DFT results

## clean low-quartz SiO2(0001) terminated by siloxane bridges, band of the symmetric N-C stretch of CH3 bonded to N (mixed with the rock of CH3 bonded to N; Si-N stretch of N bonded to two C and Si; one mode per cell) at the reacting site after the step SiMe3(NMe2) → SiMe3* + NMe2*, 1.4 nm² cell
rev-vdW-DF2 results
remark: the product may have lower forms
mean length of the stretching bonds: 1.460 Å

## otherwise H-covered Si(110), band of the Si-H stretch of SiH bonded to three Si (4 modes per cell) beside the reacting site before the step GaCl3(g) → GaCl2* + Cl* (at two bonded surface atoms (bare Si and bare Si)), 1.3 nm² cell
rev-vdW-DF2 results
mean length of the stretching bonds: 1.508 Å

## β-Si3N4(0001) surface terminated with 6.0 NH2 and 6.0 NH per nm², band of the antisymmetric N-H stretch of hydrogen-bonded NH2 bonded to Hf and Si (mixed with the N-H stretch of weakly hydrogen-bonded NH2 bonded to Hf and Si; one mode per cell) at the reacting site after the step N-H* + HfI4 → N-HfI3* + HI, 1.5 nm² cell
PBEsol results
remark: the product may have lower forms
mean length of the stretching bonds: 1.030 Å